Simulation summary

We ran DFT-r2SCAN on Sc2Ni2Ge (space group C2/c) and found that its shear modulus is 42 GPa and its Young's modulus is 113 GPa.
When ZnGeAsP (space group Cc) is calculated with r2SCAN+rVV10, the shear modulus is 50 GPa and the Young's modulus is 123 GPa.